AlGaN₂(0001̄)/CaAg interface | r2SCAN meta-GGA | interfacial energy 1.25 J m-2
Si(111)/Hf₅Si₃ interface, with In segregation | r2SCAN meta-GGA | interfacial energy 1.07 J m-2
CoAl on ZnS(110) | r2SCAN meta-GGA | interfacial energy 1.09 J m-2
BP(110)/Pd₂Ge interface | r2SCAN meta-GGA | interfacial energy 1.92 J m-2
La2Ni3 on SiGe(001) | r2SCAN meta-GGA | interfacial energy -1.26 J m-2
RuAl on AlGaSb2(001) | r2SCAN meta-GGA | interfacial energy 0.76 J m-2
SiGe(110)/ScAu interface | r2SCAN meta-GGA | interfacial energy 0.15 J m-2
ZnSe(001)/TaPt₂ interface | r2SCAN meta-GGA | interfacial energy 1.27 J m-2
SiGe(001)/AuCu interface | r2SCAN meta-GGA | interfacial energy 0.68 J m-2
CuGa2 on InAlAs2(110) | r2SCAN meta-GGA | interfacial energy 0.64 J m-2
Si(111)/VSi₂ interface, with Ge segregation | r2SCAN meta-GGA | interfacial energy 1.91 J m-2
β-Ga₂O₃(2̄01)/ZrRu₂ interface | r2SCAN meta-GGA | interfacial energy -0.14 J m-2
Ge(111)/TaIr₃ interface | r2SCAN meta-GGA | interfacial energy 1.51 J m-2
BAs(110)/HfRu interface | r2SCAN meta-GGA | interfacial energy 0.85 J m-2
IrSi on Si(001), with segregated Au | r2SCAN meta-GGA | interfacial energy 1.16 J m-2
Ge(111)/Os interface | r2SCAN meta-GGA | interfacial energy 1.58 J m-2